{"compound": "Ca2IrAgC", "space_group": "P4/mmm", "method": "HSE06", "average volume per atom [Å^3/atom]": 20}